According to HSE06, SrSbS2I (#11) has a shortest interatomic distance of 2.407 Å. At the PET-OMat-S (machine-learned potential) level, ZrTi3Co2Ge2 (#6) (remark: doubtful: the cell and its end members may not have kept one structure) shows an excess enthalpy over a mechanical mixture of Pmc21 Zr2CoGe and Pmc21 Ti2CoGe of -2.142 meV/atom. According to r2SCAN, the (11-20) surface of CoAuSn4 (R-3m) (13.4 Å film) has a mean nearest-neighbour distance of 2.646 Å, a slab thickness between the outermost nuclei of 11.46 Å and a shortest interatomic distance of 2.508 Å. According to r2SCAN, a Cl-on-Se substitution (Cl_Se) (next to 2 Bi, 1 La and 3 Li) in Li2LaBiSe4 (#10) (1 in 16) (remark: doubtful) has a substitution energy E_sub of -0.14 eV. According to MACE-MPA-0 (machine-learned potential), a neutral Zr vacancy (6-fold site) in Zr3Pd4Ge2Si2 (C2/m) (33-atom cell, from the pure elements) has a formation energy E_f of 2.72 eV. According to PBEsol, BeP2(001) surface (#14) (6.9 Å film) has an E_vac − E_VBM of 5.15 eV. According to r2SCAN, a Ta-on-Sc substitution (Ta_Sc) (12-fold site) in Sc6MoAs2 (#189) (1 in 18) has a N(E) within ~0.4 eV of EF of 0.672 states/eV per atom. According to PBEsol, a neutral N interstitial (N_i) in ZrPtNi4 (#216) (24-atom cell) has a N(E) within ~0.4 eV of EF of 0.988 states/eV per atom.